DFT results

Crystal	Space group	System	Theory	Remark	Result
cubic diamond (C)	-	O on a lattice site (O(C)), defect charge +2, concentration 1e20 cm⁻³, carrier-phonon scattering not included	r²SCAN + T-matrix and Boltzmann transport	this method missed its lab check on dopants that give free carriers	κ_ph at room temperature for a 20 nm phonon-boundary scattering length 66.4 W/mK; κ_ph at room temperature for a 100 nm phonon-boundary scattering length 193 W/mK; κ_ph at room temperature for a 1000 nm phonon-boundary scattering length 398 W/mK
4H-SiC	-	interstitial Cu atom (Cu(i)), 4H polytype, +1 charge state, defect concentration 1×10²⁰ cm⁻³, free-carrier scattering neglected, directionally averaged	HSE06 (partly with r²SCAN force constants) + T-matrix and Boltzmann transport	the same calculation in r2SCAN missed its lab check on dopants that give free carriers; the defect's scattering is probably a little low; from a small supercell, whose images affect the defect strongly	κ_ph at room temperature for a 20 nm phonon-boundary scattering length 25.9 W/mK; κ_ph at room temperature for a 100 nm phonon-boundary scattering length 55.8 W/mK; κ_ph at room temperature for a 1000 nm phonon-boundary scattering length 95.0 W/mK
rhombohedral ZnInGaO4	R3m	Mg replacing In (Mg(In)), ordered cell, defect charge +1, defect density 1e20 cm⁻³, scattering by free carriers not included	r²SCAN + T-matrix and Boltzmann transport	this method missed its lab check on dopants that give free carriers; the defect's scattering is probably a little low; the real, disordered material conducts heat much less well	κ_L (⊥ c, 300 K) 19.8 W/mK; lattice thermal conductivity along the c axis at room temperature 15.9 W/mK
wurtzite AlN	P63mc	C on Al's site, charge -1, C relaxed off the site, no free-carrier scattering, 1e20 defects/cm³	HSE06 (partly with r²SCAN force constants) + T-matrix and Boltzmann transport	the same calculation in r2SCAN missed its lab check on dopants that give free carriers; the defect's scattering is probably a little low	κ_L (⊥ c, 300 K) 179 W/mK; lattice thermal conductivity along the c axis at room temperature 171 W/mK
monoclinic Ga2O3	-	Li replacing Ga (Li(Ga)), tetrahedral Ga site, q = -2, free-carrier scattering neglected, defect concentration 1 × 10²⁰ cm⁻³, lattice parameters b < c < a	r²SCAN + T-matrix and Boltzmann transport	this method missed its lab check on dopants that give free carriers; the defect's scattering is probably a little low; the change in the bonds probably reaches beyond the atoms calculated	lattice thermal conductivity κ_lat in the [100] direction at room temperature 13.0 W/mK; κ_L along b at room temperature 20.0 W/mK; κ_lat normal to the ab plane at room temperature 16.4 W/mK